Q: What does r2SCAN meta-GGA give for TaNi₂Ru [I4/mmm, no. 139]?
A: The magnitude of e²qQ/h at the Ni site is 11.7 MHz, the highest Ni NQR frequency is 5.85 MHz, the electric field gradient V_zz at Ru is -12.7 ×10²¹ V/m², the electric field gradient asymmetry η at the ruthenium nucleus is 0.00, the magnitude of e²qQ/h at the Ru site is 141 MHz and the highest Ru NQR frequency is 42.3 MHz.

Task: estimate the r2SCAN meta-GGA result for NiIr₄CuGa₂ [P4/mmm, no. 123].
Answer: magnitude of e²qQ/h at the Cu site 3.03 MHz and highest Cu NQR frequency 1.52 MHz

Task: estimate the r2SCAN meta-GGA result for GeV₂S₄ [C2/m, no. 12].
Answer: magnitude of e²qQ/h at the V site 3.13 MHz and highest V NQR frequency 0.662 MHz

Q: What does r2SCAN meta-GGA give for CaAu6Zn [P4/mmm]?
A: The magnitude of e²qQ/h at the Zn site is 11.0 MHz and the highest Zn NQR frequency is 3.30 MHz.

Task: estimate the r2SCAN meta-GGA result for Dy₄GaSbS₉ [Aea2, no. 41].
Answer: magnitude of e²qQ/h at the Sb site 335 MHz and highest Sb NQR frequency 94.0 MHz

Task: estimate the r2SCAN+rVV10 result for NH₄(H₂O₂)F [Pnma, no. 62].
Answer: magnitude of e²qQ/h at the O site 17.5 MHz, highest O NQR frequency 4.89 MHz, electric field gradient V_zz at F 2.91 ×10²¹ V/m² and electric field gradient asymmetry η at the fluorine nucleus 0.38

Task: estimate the r2SCAN+rVV10 result for C₁₀H₈Br₂N₂Zn [C2/c, no. 15].
Answer: magnitude of e²qQ/h at the Zn site 17.7 MHz, highest Zn NQR frequency 5.11 MHz, electric field gradient V_zz at Br 24.5 ×10²¹ V/m², electric field gradient asymmetry η at the bromine nucleus 0.17, magnitude of e²qQ/h at the Br site 183 MHz and highest Br NQR frequency 91.7 MHz

Task: estimate the r2SCAN meta-GGA result for ZnMnScS4 [Imma].
Answer: magnitude of e²qQ/h at the Mn site 12.8 MHz, highest Mn NQR frequency 3.81 MHz, electric field gradient V_zz at Sc 0.63 ×10²¹ V/m², electric field gradient asymmetry η at the scandium nucleus 0.96, magnitude of e²qQ/h at the Sc site 3.35 MHz and highest Sc NQR frequency 0.646 MHz

Task: estimate the r2SCAN meta-GGA result for Ni₂CuAl₃ [P4/mmm, no. 123].
Answer: magnitude of e²qQ/h at the Cu site 3.57 MHz and highest Cu NQR frequency 1.79 MHz

Task: estimate the r2SCAN meta-GGA result for LaPt₃Ge [I4mm, no. 107].
Answer: magnitude of e²qQ/h at the Ge site 30.4 MHz and highest Ge NQR frequency 5.07 MHz

Q: What does r2SCAN meta-GGA give for NiAu6Zn2 [C2/m]?
A: The magnitude of e²qQ/h at the Zn site is 1.29 MHz and the highest Zn NQR frequency is 0.360 MHz.

Q: What does r2SCAN+rVV10 give for Rb₆I₃BrCl₂ [C2/m, no. 12]?
A: The magnitude of e²qQ/h at the Cl site is 1.38 MHz and the highest Cl NQR frequency is 0.690 MHz.

Task: estimate the r2SCAN meta-GGA result for LiSr₂RuN₄ [P2₁/m, no. 11].
Answer: magnitude of e²qQ/h at the Ru site 80.7 MHz and highest Ru NQR frequency 24.2 MHz

Task: estimate the r2SCAN+rVV10 result for NbI₅Br [Cm, no. 8].
Answer: magnitude of e²qQ/h at the Br site 169 MHz and highest Br NQR frequency 85.3 MHz

Task: estimate the r2SCAN meta-GGA result for Cs₂Rb₂RuO₄ [C2/m, no. 12].
Answer: magnitude of e²qQ/h at the Rb site 25.1 MHz, highest Rb NQR frequency 14.2 MHz, electric field gradient V_zz at Ru 0.78 ×10²¹ V/m², electric field gradient asymmetry η at the ruthenium nucleus 0.32, magnitude of e²qQ/h at the Ru site 8.63 MHz and highest Ru NQR frequency 2.54 MHz

Task: estimate the r2SCAN meta-GGA result for Li₄Be₃(PO₄)₃Br sodalite.
Answer: magnitude of e²qQ/h at the Be site 0.087 MHz, highest Be NQR frequency 0.044 MHz, electric field gradient V_zz at P -0.124 ×10²¹ V/m², electric field gradient asymmetry η at the phosphorus nucleus 0.00, electric field gradient V_zz at O 9.33 ×10²¹ V/m² and electric field gradient asymmetry η at the oxygen nucleus 0.33

Q: What does r2SCAN+rVV10 give for MgGeS3 [C2/m]?
A: The magnitude of e²qQ/h at the Ge site is 19.8 MHz and the highest Ge NQR frequency is 3.10 MHz.

Q: What does r2SCAN+U+rVV10 give for CsBiCuBr₆ [P1, no. 1]?
A: The magnitude of e²qQ/h at the Bi site is 130 MHz, the highest Bi NQR frequency is 20.1 MHz, the electric field gradient V_zz at Cu is -13.8 ×10²¹ V/m², the electric field gradient asymmetry η at the copper nucleus is 0.33, the magnitude of e²qQ/h at the Cu site is 73.5 MHz and the highest Cu NQR frequency is 37.4 MHz.

Task: estimate the r2SCAN meta-GGA result for Li₂Hg(HF₂)F₄ [C2/m, no. 12].
Answer: magnitude of e²qQ/h at the H site 0.048 MHz and highest H NQR frequency 0.039 MHz

Task: estimate the r2SCAN meta-GGA result for SrPdSn [P2₁/c, no. 14].
Answer: magnitude of e²qQ/h at the Pd site 184 MHz, highest Pd NQR frequency 53.3 MHz, electric field gradient V_zz at Sn -14.1 ×10²¹ V/m² and electric field gradient asymmetry η at the tin nucleus 0.96

Q: What does r2SCAN+rVV10 give for NbBS [R3̄m, no. 166]?
A: The magnitude of e²qQ/h at the B site is 0.254 MHz, the highest B NQR frequency is 0.127 MHz, the electric field gradient V_zz at S is -3.80 ×10²¹ V/m², the electric field gradient asymmetry η at the sulfur nucleus is 0.00, the magnitude of e²qQ/h at the S site is 6.38 MHz and the highest S NQR frequency is 3.19 MHz.

Task: estimate the r2SCAN meta-GGA result for Hf3CoPd2Al3 [P-62m].
Answer: magnitude of e²qQ/h at the Co site 41.2 MHz, highest Co NQR frequency 8.82 MHz, electric field gradient V_zz at Pd 16.1 ×10²¹ V/m², electric field gradient asymmetry η at the palladium nucleus 0.00, magnitude of e²qQ/h at the Pd site 257 MHz and highest Pd NQR frequency 77.1 MHz

Q: What does r2SCAN meta-GGA give for Mg₂Rh₅AlB₂ [P4/mbm, no. 127]?
A: The magnitude of e²qQ/h at the Al site is 2.37 MHz, the highest Al NQR frequency is 0.712 MHz, the electric field gradient V_zz at B is 0.30 ×10²¹ V/m², the electric field gradient asymmetry η at the boron nucleus is 0.14, the magnitude of e²qQ/h at the B site is 0.294 MHz and the highest B NQR frequency is 0.147 MHz.

Task: estimate the r2SCAN meta-GGA result for ordered Rb₁.₅Na₀.₅CrO₄ [P3̄m1, no. 164].
Answer: magnitude of e²qQ/h at the Cr site 4.72 MHz and highest Cr NQR frequency 2.36 MHz

Q: What does r2SCAN meta-GGA give for CaPt₂B [P6₂22, no. 180]?
A: The magnitude of e²qQ/h at the B site is 1.05 MHz and the highest B NQR frequency is 0.575 MHz.

Task: estimate the r2SCAN meta-GGA result for BaNiPdAs₂ [I4̄m2, no. 119].
Answer: magnitude of e²qQ/h at the Ni site 1.48 MHz, highest Ni NQR frequency 0.738 MHz, electric field gradient V_zz at As 4.81 ×10²¹ V/m², electric field gradient asymmetry η at the arsenic nucleus 0.81, magnitude of e²qQ/h at the As site 36.2 MHz and highest As NQR frequency 20.0 MHz

Task: estimate the r2SCAN+rVV10 result for BaAsS₃ [P2₁/c, no. 14].
Answer: magnitude of e²qQ/h at the As site 9.56 MHz and highest As NQR frequency 4.91 MHz

Task: estimate the r2SCAN meta-GGA result for HfMoSn [I4mm].
Answer: magnitude of e²qQ/h at the Mo site 4.07 MHz, highest Mo NQR frequency 1.22 MHz, electric field gradient V_zz at Sn -6.08 ×10²¹ V/m² and electric field gradient asymmetry η at the tin nucleus 0.00

Task: estimate the r2SCAN+U result for LiMnF5 [Pmmn].
Answer: magnitude of e²qQ/h at the Mn site 86.9 MHz and highest Mn NQR frequency 26.1 MHz

Task: estimate the r2SCAN meta-GGA result for IrGaGe₂ [Cmcm, no. 63].
Answer: magnitude of e²qQ/h at the Ge site 25.0 MHz and highest Ge NQR frequency 4.10 MHz

Q: What does r2SCAN meta-GGA give for La₂Ti₂O₅Se₂ [C2/m, no. 12]?
A: The magnitude of e²qQ/h at the Ti site is 17.8 MHz, the highest Ti NQR frequency is 3.79 MHz, the electric field gradient V_zz at Se is 8.01 ×10²¹ V/m² and the electric field gradient asymmetry η at the selenium nucleus is 0.03.

Task: estimate the r2SCAN+U result for VSb(PO₄)₂ [P2₁/m, no. 11].
Answer: magnitude of e²qQ/h at the Sb site 359 MHz and highest Sb NQR frequency 106 MHz